Calculated properties

1. Cs2AuI(2 1 1) (space group #225): DFT (r2SCAN) E_surf 0.17 J m⁻²
2. Nb2Fe(2 1 3) (space group #139): DFT (r2SCAN) E_surf 2.56 J m⁻²